Simulation summary

| Compound | Symmetry | Functional | Remark | Result |
|---|---|---|---|---|
| SrSiP<sub>2</sub> | I-42d, #122 | r2SCAN + spin-orbit coupling | - | undoped Seebeck coefficient with scattering by density of states (900 K) 687 μV/K |
| orthorhombic Ru<sub>2</sub>Si<sub>3</sub> | - | r2SCAN + spin-orbit coupling | The undoped crystal's own electrons and holes change the coefficient by 10 μV/K or more up to 10¹⁸ per cm³ at 900 K, and the second set's often at heavier doping and lower temperature too. Those values hang on the gap, and on giving electrons and holes the same relaxation time. HSE06 gives these bands a gap of 1.08 eV | undoped Seebeck coefficient with scattering by density of states (600 K) 559 μV/K; undoped Seebeck coefficient with scattering by density of states (900 K) 379 μV/K |
| LiP | P2<sub>1</sub>/c, #14 | r2SCAN + spin-orbit coupling | The undoped crystal's own electrons and holes change the coefficient by 10 μV/K or more up to 10¹⁸ per cm³ at 900 K, and the second set's often at heavier doping and lower temperature too. Those values hang on the gap, and on giving electrons and holes the same relaxation time. r2SCAN usually makes a gap too narrow. HSE06 gives these bands a gap of 1.49 eV | undoped Seebeck coefficient with scattering by density of states (600 K) -547 μV/K; undoped Seebeck coefficient with scattering by density of states (900 K) -288 μV/K |
| Ge<sub>2</sub>TeS<sub>2</sub> | Cc, #9 | HSE06 + spin-orbit coupling | - | undoped Seebeck coefficient with scattering by density of states (900 K) 229 μV/K |
| RuSe2 | Pa-3 | r2SCAN + spin-orbit coupling | The undoped crystal's own electrons and holes change the coefficient by 10 μV/K or more up to 10¹⁹ per cm³ at 600 K and up to 10²⁰ at 900 K, and the second set's often at heavier doping and lower temperature too. Those values, of which some even have their sign reversed, hang on the gap, and on giving electrons and holes the same relaxation time. r2SCAN usually makes a gap too narrow. HSE06 gives these bands a gap of 1.24 eV | undoped Seebeck coefficient with scattering by density of states (300 K) -781 μV/K; undoped Seebeck coefficient with scattering by density of states (600 K) -357 μV/K; undoped Seebeck coefficient with scattering by density of states (900 K) -224 μV/K |
| Ga<sub>4</sub>CdAs<sub>4</sub>Se | R3m, #160 | HSE06 + spin-orbit coupling | - | undoped Seebeck coefficient with scattering by density of states (600 K) -872 μV/K; undoped Seebeck coefficient with scattering by density of states (900 K) -576 μV/K |
| Bi<sub>2</sub>BaO<sub>5</sub> | Cmcm, #63 | HSE06 + spin-orbit coupling | - | undoped Seebeck coefficient with scattering by density of states (300 K) -38 μV/K; undoped Seebeck coefficient with scattering by density of states (600 K) -33 μV/K; undoped Seebeck coefficient with scattering by density of states (900 K) -34 μV/K |
| CuGaO2 | Pna21 | r2SCAN + spin-orbit coupling | The undoped crystal's own electrons and holes change the coefficient by 10 μV/K or more up to 10²⁰ per cm³ at 600 K and up to 10²¹ at 900 K, and the second set's often at heavier doping and lower temperature too. Those values, of which some even have their sign reversed, hang on the gap, and on giving electrons and holes the same relaxation time. r2SCAN usually makes a gap too narrow. HSE06 gives these bands a gap of 1.53 eV; The holes are so heavy that they may hop rather than move in bands, which the calculation assumes | undoped Seebeck coefficient with scattering by density of states (300 K) -832 μV/K; undoped Seebeck coefficient with scattering by density of states (600 K) -407 μV/K; undoped Seebeck coefficient with scattering by density of states (900 K) -274 μV/K |